Simulation summary

According to SevenNet-0 (machine-learned potential), a neutral As-on-P antisite in Ga4As3P (P-43m) (32-atom cell, from the pure elements) has an E_f of 0.20 eV.